Computed values

With SevenNet-0 (machine-learned potential), we obtain for Y2Re4SiGeC2 (Amm2) ((001) in-plane biaxial strain of +2.4%) a strain energy of 10.78 meV/atom and a mean in-plane stress (negative in compression) of 4.535 GPa.